Calculated properties

r2SCAN meta-GGA run on a-Ti0.8Mg0.2O1.8–4H-SiC interface (remark: a learned potential made the glass) finished: mass density of the insulator = 3.31 g/cc, ε_∞ of the gate dielectric = 4.33
r2SCAN meta-GGA run on amorphous Al1O0.6N0.6 on GaN (remark: a learned potential made the glass) finished: mass density of the insulator = 2.86 g/cc, ε_∞ of the gate dielectric = 3.42
r2SCAN meta-GGA run on a-Mg0.7Zr0.3O1.3–4H-SiC interface (remark: a learned potential made the glass) finished: mass density of the insulator = 3.92 g/cc, ε_∞ of the gate dielectric = 3.46
r2SCAN meta-GGA run on a-Nb0.8Sc0.2O2.3–4H-SiC interface (remark: a learned potential made the glass) finished: mass density of the insulator = 3.40 g/cc, ε_∞ of the gate dielectric = 3.50
r2SCAN meta-GGA run on a-Ti0.6Hf0.4O1.71N0.19–4H-SiC interface (remark: a learned potential made the glass) finished: mass density of the insulator = 5.92 g/cc, ε_∞ of the gate dielectric = 4.94
r2SCAN meta-GGA run on a-Y0.6B0.4O1.5–4H-SiC interface (remark: a learned potential made the glass) finished: mass density of the insulator = 4.19 g/cc, ε_∞ of the gate dielectric = 3.25
r2SCAN meta-GGA run on a-Ga0.7Sc0.3O1.5–GaN interface (remark: a learned potential made the glass) finished: mass density of the insulator = 4.45 g/cc, ε_∞ of the gate dielectric = 3.51
r2SCAN meta-GGA run on a-Si0.7Tb0.3O1.59N0.18–GaN interface (remark: a learned potential made the glass) finished: mass density of the insulator = 4.07 g/cc, ε_∞ of the gate dielectric = 2.76